First-principles data

r²SCAN molecular dynamics run on reconstructed clean β-Si₃N₄(0001), one impact of a neutral 25 eV Cl atom, incident along the normal, aimed at a point 0.1 Å from the highest Si atom, on a line that passes 0.10 Å from Si 0.6 Å below the top and 1.66 Å from N at the top, slab at 0 K, depths below the host's highest atom, negative above it (remark: one trajectory, not a mean) finished: projectile nearest-neighbour distance after 0.8 fs = 3.57 Å, projectile nearest-neighbour distance after 6.1 fs = 3.03 Å, projectile nearest-neighbour distance after 11.5 fs = 2.50 Å, projectile nearest-neighbour distance after 16.8 fs = 1.85 Å, projectile nearest-neighbour distance after 22.3 fs = 1.41 Å, projectile nearest-neighbour distance after 29.6 fs = 1.94 Å